{"formula": "the reaction Mo(C6H6)* → Mo* + C6H6* on Mo(111)", "xc": "r²SCAN+rVV10//rev-vdW-DF2", "remark": "this method puts whole depositions too far uphill", "reaction energy at infinite separation of the adsorbed species [eV]": 0.46}
{"formula": "Si(100)-(2×1) passivated with one F per dimer atom (two per dimer)", "case": "etch step (*Si)GeF3 + F(g) → *Si• + GeF4(g) (F• breaking the last Ge-Si back bond, from the Ge side; once the site has reacted with 2 F2; Ge in place of the reacting Si atom), 1.18 nm² surface cell", "xc": "HSE06-D3(BJ)//r²SCAN+rVV10", "remark": "not checked against measurements", "energy of reaction between the separated reactants and the separated products [eV]": -2.72}
{"formula": "densified non-crystalline SiO2", "case": "reaction Si-O + H2O → Si-OH + H-O of one molecule with one Si-O bond, breaking one 1.65 Å bond, chosen for its low saddle-point energy, between an attacked Si with 4 O ligands and a leaving O linking 2 Si at an angle of 123°", "xc": "r²SCAN+rVV10", "remark": "this method missed its lab check on reaction energies; the glass is a bond-switching model", "product-state energy with the free molecule plus empty glass as the zero of energy (negative = more stable) [eV]": -0.90}
{"formula": "the reaction CH3C(CH2)NC(CH3)NCCH3* → CH3CNC(CH3)NC(CH2)CH2* + H* on Ni-terminated δ-Ni2Si(100) (axes b < a < c)", "xc": "RPBE//rev-vdW-DF2", "remark": "not checked against measurements", "reaction energy at infinite separation of the adsorbed species [eV]": 0.45}
{"formula": "CCHC* → CHC* + C* on Rh(111)", "xc": "optB88-vdW//rev-vdW-DF2", "remark": "not checked against measurements", "reaction energy at infinite separation of the adsorbed species [eV]": 0.04}
{"formula": "CH2C(CH2)NH2(ad) → CH2C(CH)NH2(ad) + H(ad) on β-Mo2N(001) (Mo/N-terminated)", "xc": "RPBE//rev-vdW-DF2", "remark": "not checked against measurements; the program warned about an electronic state", "reaction energy at infinite separation of the adsorbed species [eV]": -0.13}
{"formula": "clean Ru(0001)", "case": "reaction [C4H9S]* + AlMe3 → Me* + [C4H9S]AlMe2* (AlMe3 = trimethylaluminium) at a full inhibitor layer of butanethiol (bound by BuSH → C4H9S* + ½ H2; 5.7 per nm²), less one molecule per cell,, 1.57 nm² supercell", "xc": "r²SCAN+rVV10", "remark": "not checked against measurements", "ΔE_rxn (separated reactants → adsorbed products) [eV]": -0.96}
{"formula": "bare TiN(100)", "case": "reaction [C2H6N]* + Ru(EtCp)(dmpd) → dmpd* + [C2H6N]Ru(EtCp)* (Ru(EtCp)(dmpd) = (2,4-dimethylpentadienyl)(ethylcyclopentadienyl)ruthenium) at a full inhibitor layer of bis(dimethylamino)dimethylsilane (bound by SiMe2(NMe2)2 → SiC4H12N* + C2H6N*; 1.1 per nm²), less one molecule per cell,, 1.78 nm² cell", "xc": "r²SCAN+rVV10", "remark": "not checked against measurements; a structure isn't fully relaxed; its electronic state is in doubt; other bonds change too", "ΔE_rxn (separated reactants → adsorbed products) [eV]": 0.56}
{"formula": "the reaction Al(C2H5)Br2* → Al(C2H5)Br* + Br* on Al-terminated Al3Ti(110)", "xc": "rev-vdW-DF2", "remark": "this method puts whole depositions too far uphill", "reaction energy at infinite separation of the adsorbed species [eV]": 0.13}
{"formula": "elementary step SiCl2CH3* → CH3* + SiCl2* on CoSi(100) with mixed Co/Si termination", "xc": "r²SCAN+rVV10//rev-vdW-DF2", "remark": "not checked against measurements; the slab's lower magnetic state isn't used", "reaction energy at infinite separation of the adsorbed species [eV]": 0.23}
{"formula": "SiCl3F* -> SiCl3* + F* on PtSi(011) with Si termination, in the b < a < c setting", "xc": "rev-vdW-DF2", "remark": "not checked against measurements", "reaction energy at infinite separation of the adsorbed species [eV]": -1.28}
{"formula": "clean W(110)", "case": "reaction Mo(NMe2)4 → C8H23MoN4* + H* (by C-H scission; Mo(NMe2)4 = tetrakis(dimethylamido)molybdenum) at a full inhibitor layer of (dimethylamino)trimethylsilane (bound by SiMe3(NMe2) → SiC5H14N* + ½ H2; 2.0 per nm²), 1.48 nm² supercell", "xc": "r²SCAN+rVV10", "remark": "not checked against measurements; a product has no bond to the surface, and might desorb", "ΔE_rxn (separated reactants → adsorbed products) [eV]": -0.85}
{"formula": "bond scission of adsorbed NH3 that gives NH2* and H* on iridium (111)", "xc": "optB88-vdW//rev-vdW-DF2", "remark": "not checked against measurements", "reaction energy at infinite separation of the adsorbed species [eV]": 0.33}
{"formula": "a-TiO2 (4.1 OH/nm²)", "case": "reaction Ru(tmm)(CO)3 → Ru(tmm)(CO)2* + CO (Ru(tmm)(CO)3 = tricarbonyl(trimethylenemethane)ruthenium) at a full inhibitor layer of pyridine (bound by pyridine + H* → C5H6N*; 1.4 per nm²), less one molecule per cell,, 1.46 nm² supercell", "xc": "ωB97M-V//r²SCAN+rVV10", "remark": "not checked against measurements; one patch of a glass that a learned potential made", "ΔE_rxn (separated reactants → adsorbed products) [eV]": 0.14, "E(separated products) − E(separated reactants) [eV]": 0.44}
{"formula": "the reaction CH2NH2* → CHNH2* + H* on Mo/Si-terminated tetragonal MoSi2(110)", "xc": "r²SCAN+rVV10//rev-vdW-DF2", "remark": "not checked against measurements", "reaction energy at infinite separation of the adsorbed species [eV]": 0.13}
{"formula": "reaction Ni(EtCp)* → Ni* + (EtCp)* on Ni/Si-terminated NiSi(111)", "xc": "optB88-vdW//rev-vdW-DF2", "remark": "this method puts whole depositions too far uphill", "reaction energy at infinite separation of the adsorbed species [eV]": -0.25}
{"formula": "reaction Ti(CH3NCH2)(N(CH3)2)2(Cp)* → Ti(N(CH3)2)2(Cp)* + CH3NCH2* on Al-terminated γ-TiAl(110)", "xc": "RPBE//rev-vdW-DF2", "remark": "this method puts whole depositions too far uphill", "reaction energy at infinite separation of the adsorbed species [eV]": -0.88}